First-principles data

Crystal & Space group & Case & Method & Remark & Result \\
\hline
clean RuAl(110) surface & - & ordered monolayer of the phosphonic acid C4H11O3P (R-PO(OH)2 → RPO3* + H2, R = butyl) & rev-vdW-DF2 & this kind of calculation missed its lab check; r2SCAN+rVV10's magnetism here may be an artefact; at one density or more, the molecules pull a cation off the surface, and may etch it & energetically most favourable coverage on a per-molecule basis, of 3.19 and 3.99 3.19 molecules/nm² \\
individual F atom on the (100) surface of Pt & - & - & transition-state theory on PBEsol with r²SCAN+rVV10's prefactor & the same calculation in r2SCAN+rVV10 missed its lab check on barriers & jump rate per path along the easiest diffusion direction at 25 °C 3.7e+09 s⁻¹; jump rate per path along the easiest diffusion direction at 100 °C 1.8e+10 s⁻¹; jump rate per path along the easiest diffusion direction at 250 °C 1.1e+11 s⁻¹; jump rate per path along the easiest diffusion direction at 400 °C 3.1e+11 s⁻¹ \\
diamond cubic Si & Fd-3m & Ga on Si's site next to interstitial Cr, charge 0, spin 5/2, about C3v symmetry, nucleus: Si with 3 Si at 2.34 to 2.39 Å, 1 Ga at 2.47 Å and 1 Cr at 2.74 Å, 2.74 Å from the atom with the most spin, mean of 3 alike & HSE06 & the isotropic part lacks core polarization & ²⁹Si a$_{iso}$ 1.05 MHz; silicon-29 dipolar hyperfine coupling constant (A∥ − A$_{iso}$)/2 -1.53 MHz \\
six-coordinate site of α-AlF$_{3}$(01$\bar{1}$2) & - & ligand transfer F* + AlCl(CH3)2 → Cl* + AlF(CH3)2, which hands Cl to a top Al atom (originally bonded to 6 F; already with 2 Cl in place of as many F), 1.92 nm² supercell & ωB97M-V//r²SCAN+rVV10 & not checked against measurements; the ligand ends on another atom & E$_{rxn}$, isolated reactants to isolated products 0.10 eV \\